Calculated properties

diffusion of the pair of substitutional Ru and a vacancy on Al sites along the Σ5 (310)[001] symmetric tilt grain boundary in CsCl-type RhAl | RPBE (remark: not checked against measurements; not relaxed in its magnetic state) | E_seg relative to the same defect in bulk RhAl (negative = bound) -1.29 eV
bare (110) face of In0.5Ga0.5As, Cl atom (bonded to Cl, and to Ga of the surface) of intact adsorbed Cl2, adsorbed at a surface density of 0.69 × 10¹⁴ per cm² | r²SCAN+rVV10 (remark: the alloy is an ordered stand-in; at best metastable, as a reacted form is lower) | interatomic distance between bonded Cl atoms 2.32 angstrom | Cl–Ga(surf) bond length 2.36 angstrom | vertical distance above the highest heavy atom of the adsorbate-free surface 1.2 angstrom
monoclinic hafnium oxide [No. 14], indium substitutional on hafnium neighboring a nitrogen substitutional on oxygen, charge -1, spin 1/2, on the O site with 3 Hf at a mean 2.08 Å, about C1 symmetry, nucleus: O with 3 Hf at 2.04 to 2.15 Å, 2.77 Å from the atom with the most spin | HSE06 hybrid DFT (remark: this charge is never the stable one) | principal component of A(¹⁷O) with the smallest absolute value -7.18 MHz | ¹⁷O A-tensor eigenvalue of intermediate magnitude -7.46 MHz | principal component of A(¹⁷O) with the largest absolute value -24.2 MHz | core contribution to the ¹⁷O Fermi contact term 4.47 MHz
4H-silicon carbide [No. 186], boron substitutional on carbon neighboring a gallium substitutional on silicon, 4H polytype, charge -1, spin 1/2, on the hexagonal site of Si and the quasi-cubic site of C, about Cs symmetry, nucleus: C with 4 Si at 1.87 to 1.90 Å, 2.99 Å from the atom with the most spin, mean of 2 alike | PBEsol on HSE06 geometries | isotropic HFCC for ¹³C 11.8 MHz | anisotropic ¹³C HFC A_aniso (A∥ = A_iso + 2A_aniso) 5.82 MHz | ∫(ρ↑ − ρ↓) dV over the atom's Voronoi cell 0.054 electrons
antimony interstitial in amorphous Ta40W35Si25, relaxation started from the biggest holes in the network, averaged over sites | RPBE on r²SCAN geometries (remark: the same calculation in r2SCAN missed its lab check; a learned potential made the glass; an estimate, as the glass settled further at some sites; single hops understate the barrier to diffusion) | solution energy at the transition state of the lowest-barrier hop (bulk Sb reference) 3.60 eV
cubic yttrium oxide, aluminum substitutional on yttrium neighboring the oxygen vacancy, charge +1, spin 1/2, on the Y site with 6 O at a mean 2.28 Å, about C1 symmetry, nucleus: O with 4 Y at 2.21 to 2.35 Å, 2.21 Å from the atom with the most spin | PBEsol on HSE06 geometries | isotropic part of the ¹⁷O hyperfine tensor -17.8 MHz | uniaxial hyperfine constant b of the oxygen-17 nucleus (A∥ = a + 2b) -4.01 MHz | ∫(ρ↑ − ρ↓) dV over the atom's Voronoi cell 0.065 electrons
B1 magnesium oxide, lithium substitutional on magnesium, charge 0, spin 1/2, about C4v symmetry, nucleus: O with 5 Mg at 2.06 to 2.09 Å and 1 Li at 2.15 Å, 3.0 Å from the atom with the most spin, mean of 4 alike | HSE06 hybrid DFT (remark: HSE06, which gave the structure, may spread the hole too far) | l = 1 component of the spin population in the atom's PAW sphere 0.036 electrons
SiF3-N(SiH3)2 + H3PO4 reaction in water (Si–N bond breaking, silicon nitride cluster model), no extra explicit H2O, [etchant] = 1 M, associative mechanism | LC-ωPBE-D3(BJ)/SMD//B3LYP-D4 (remark: this method missed its lab check; the change with temperature is unreliable; ωB97M-V's Si-N barriers are far below those from measured etch rates) | log₁₀(k_TST/s⁻¹) per bond (80 °C, [etchant] = 1 M) 6.2 | log₁₀(k_TST/s⁻¹) per bond (160 °C, [etchant] = 1 M) 5.7
(01-12) FeF3 at the fivefold site, reaction Fe* + 3 F* + 3 Hacac(g) → Fe vacancy + Fe(acac)3(g) + 3 HF(g) at a top Fe atom (originally bonded to 5 F), A = 1.33 nm² per surface cell | ωB97M-V//r²SCAN+rVV10 (remark: r2SCAN+rVV10 missed its lab check on which materials etch; another spin state is close in energy) | overall energy of reaction per atom etched 3.48 eV
quartz (silica) [No. 154], zirconium substitutional on silicon neighboring a hydrogen interstitial defect, total magnetic moment 0 μB for q = +1 and 1 μB for q = 0 | r2SCAN meta-GGA (remark: one charge is never the lowest (negative U); such energies were too low in their lab check) | photon energy of vertical emission on electron capture at charge +1, if radiative 0.58 eV | vertical photoionization energy for electron emission from charge state 0 3.46 eV | vertical luminescence energy for valence-band hole capture, initial defect charge 0 3.15 eV | vertical absorption energy for exciting a valence band electron to the defect at charge +1 6.02 eV
SnS-type SnGeSeTe monolayer with Ge and Se on top and Sn and Te on the bottom, PE phase, fixed FE cell | r2SCAN meta-GGA (remark: not checked against measurements; the gap closes away from the polar form, so it's sensitive to the k-mesh) | total-energy difference E − E(polar) 591.86 meV per 4-atom cell
β-Si3N4(10-10) (4.5 NH2/nm², 4.5 NH/nm²), O atom (in O2; bonded to O; accepting an H bond from N) of reacted O3 (split into H2NO (with NH2 from the slab, with no bond to the surface) and O2 (on Si)), adsorbed at a surface density of 0.76 × 10¹⁴ per cm² | HSE06 ΔSCF on r²SCAN+rVV10 geometries (remark: not checked against measurements; other products may be lower; less sure, as electrons probably drifted into a level that the hole pulls down) | core-level shift of O 1s with respect to the O bonded to 2 O in gaseous O3 -11.13 eV
gaseous InH3(NH3), name: amminetrihydridoindium | binary-encounter-Bethe (BEB) theory on Hartree-Fock orbitals with an ωB97M-V threshold (remark: this method missed its lab check) | maximum total electron ionization cross section σ_max 8.63 Å²
(11-20) facet of α-AlF3, reaction Al(Me2amd)2* + F* + H(Me2amd)(g) → Al(Me2amd)3* + HF(g) (Me2amd = N,N'-dimethylacetamidinate) at a top Al atom (originally bonded to 5 F), A = 1.39 nm² per surface cell | r²SCAN+rVV10 (remark: not checked against measurements; a state may be metastable) | ΔE of ligand uptake 1.57 eV
amorphous gallium zinc oxide with an atomic Ga:Zn ratio of 1:2, Zn atom (bonded to 4 O; 3.84 Å from the defect) at an O vacancy holding one H (charge -1; as H on metal; the missing O was bonded to 1 Ga and 2 Zn; nearest metals Zn at 1.3 Å, Zn at 2.0 Å, Ga at 2.7 Å, Ga at 3.2 Å and Ga at 3.4 Å) | r2SCAN meta-GGA (remark: not checked against measurements; a learned potential made the glass; metals trap two of the electrons, and in HSE06 such forms are almost never as stable as charge +1; without the cell's charged background, about 0.2 eV higher per unit of positive charge; with the core hole its sign may differ) | initial-state Zn 1s core-level binding energy shift relative to the Zn average in the defect-free film -0.43 eV | change in the atom's initial-state Zn 1s binding energy on introducing the defect -0.10 eV
amorphous Hf2Si2O5N2, reaction Si-O + NH3 → Si-NH2 + H-O of one molecule with one Si-O bond, at one 1.6 Å bond picked as typical, with the attacked Si bonded to 2 O and 2 N, and the leaving O to 1 Si and 2 Hf at angles of 94° and 154° to the bond, at the transition state | r²SCAN+rVV10 (remark: a learned potential made the glass; other bonds change too; the highest of 3 saddles; a higher saddle may lie on the way) | Bader charge on the attacked Si atom 3.12 e | Bader charge q(O) of the leaving atom -1.42 e | QTAIM charge of the molecule's N atom -1.66 e | partial charge (Bader) on the transferred H 0.64 e
InGaZnO4 [P2/m], Li on Zn's site next to Zn on Ga's site, Ga and Zn ordered in rows, charge -1, spin 1/2, about C1 symmetry, nucleus: Ga with 4 O at 1.83 to 1.88 Å, 2.65 Å from the atom with the most spin | r²SCAN on HSE06 geometries | nuclear quadrupole coupling constant (NQCC) of gallium-69 12.3 MHz | ∫(ρ↑ − ρ↓) dV over the atom's Voronoi cell -0.004 electrons
pristine (101) facet of anatase TiO2, I atom (bonded to Si, and to Ti of the surface; one of 2 alike) of intact adsorbed SiH2I2, adsorbed at a surface density of 0.86 × 10¹⁴ per cm² | r²SCAN+rVV10 (remark: at best metastable, as a reacted form is lower) | bond distance R(I–Si) 2.45 angstrom | I–Ti(surf) bond length 3.28 angstrom | vertical distance above the highest heavy atom of the adsorbate-free surface 2.2 angstrom
the gas-phase ligand exchange Mo(CH3)Cl4 + Al(CH3)3 → Mo(CH3)2Cl3 + Al(CH3)2Cl | ωB97X-D3(BJ) | entropy of reaction at 298 K and 1 bar -6.8 J/(mol K) | ΔZPE_rxn 4.6 kJ/mol
wurtzite aluminum nitride [No. 186], gallium substitutional on aluminum neighboring an yttrium substitutional on aluminum, charge +1, spin 1/2, about C1 symmetry, nucleus: Al with 4 N at 1.85 to 1.90 Å, 5.23 Å from the atom with the most spin | DD-PBE0 on HSE06 geometries (remark: the isotropic part lacks core polarization) | isotropic ²⁷Al HFCC 4.34 MHz | ²⁷Al dipolar hyperfine coupling b (A∥ = a_iso + 2b) -0.17 MHz
amorphous indium gallium oxide with an atomic In:Ga ratio of 3:1, In atom (bonded to 6 O; 3.61 Å from the defect) at interstitial H (charge -1; as H on metal; nearest metals In at 1.8 Å, In at 1.9 Å, Ga at 2.8 Å, In at 3.1 Å and In at 3.4 Å) | HSE06 on r²SCAN geometries (remark: such values missed their lab check, which had only other elements; a learned potential made the glass; usually not the lowest form at this charge) | QCC C_Q for In-115 -400 MHz
H-Ge(111) surface with each top Ge atom singly terminated, etch step (*Ge)SiI3 → *GeI + SiI2(g) (SiI2 leaving), 1.25 nm² slab model | HSE06-D3(BJ)//r²SCAN+rVV10 with a ωB97M-V cluster correction (remark: not checked against measurements) | reaction energy to the adsorbed final state, before desorption 1.03 eV
H-covered Ge(001)-2×1, reaction SiHCl3(g) + H* → SiHCl2* + HCl(g) (exchange with a surface group; the molecule's Si atom gives one of its own H atoms to the leaving group, and takes the surface's) at a surface Sn atom next to Ge, 2.56 nm² cell | transition-state theory on RPBE//r²SCAN+rVV10 (remark: not checked against measurements) | log10 of the rate in s⁻¹ per unoccupied site for gas-phase reactant at 1 Torr crossing the barrier at 300 °C -16.9 | log10 of the rate in s⁻¹ per unoccupied site for gas-phase reactant at 1 Torr crossing the barrier at 400 °C -14.0 | log10 of the rate in s⁻¹ per unoccupied site for gas-phase reactant at 1 Torr crossing the barrier at 500 °C -11.8
rhombohedral BaTiO3 [R3m], Pd on Ti's site | DD-RSH-CAM (remark: less sure for a partly filled d or f shell; a lower state may be missing) | trap level Et − Ev (3−/2−) 3.97 eV | trap depth Ec − Et (3−/2−) 1.22 eV